Simulation summary

| Formula | Space group | Theory | Remark | Result |
|---|---|---|---|---|
| β-gallium oxide hydroxide | - | r2SCAN+rVV10 | - | net magnetic moment 0.00 μB per atom |
| BeB₆C | C2/m | r2SCAN | - | reflectance at 58.4 nm by TDDFT 40.2 %; reflectance at 30.4 nm by TDDFT 1.2 %; depth of absorption at 58.4 nm by TDDFT 6.8 nm; depth of absorption at 30.4 nm by TDDFT 52.4 nm |
| TaHfLaSrO₄N₂ | P2₁ | HSE06 | - | net magnetic moment 0.00 μB per atom |
| titanium niobium gallium hydride Ti₂NbGaH | P4/mmm | PBEsol | - | formation energy -0.41 eV per atom |
| TmGeO | R3̄m | r2SCAN | 4f levels left out | calculated least direct gap 1.53 eV |
| Tl2CuCdScTe4 | C2/m | AMSET without the carriers' screening of phonons (r2SCAN's bands fitted to HSE06's, with spin-orbit coupling) | - | mobility of holes at 600 K by AMSET 7 cm²/(V s); peak power factor with holes at 600 K by AMSET 6.1 μW/(cm K²); Seebeck coefficient with 10¹⁹ holes per cm³ at 600 K by AMSET 415 μV/K; peak figure of merit with holes at 600 K for an assumed lattice 0.29; mobility of holes at 600 K by AMSET along the second-best axis 5 cm²/(V s); rate at which polar phonons scatter holes in the pure crystal at 600 K 291.2 per ps |
| cesium indium antimonide Cs₈In₂₇Sb₁₉ | R3 | r2SCAN+rVV10 | - | net magnetic moment 0.00 μB per atom |
| ordered HgTa₀.₅Nb₀.₅O₃ | P3 | an independent-particle absorption spectrum (r2SCAN, shifted to HSE06's gap) | - | calculated height of the onset of absorption above the band gap 0.36 eV; birefringence at 589 nm 0.292; refractive index at 589 nm 2.23 |